Calculated properties

With WC, we obtain for Pd8Sn3Pb (space group Pm) (remark: doubtful: it includes the strain energy of another functional's geometry) an energy of mixing from Pd2Sn and Pd2Pb in the Pnma structure of 6.697 meV/atom.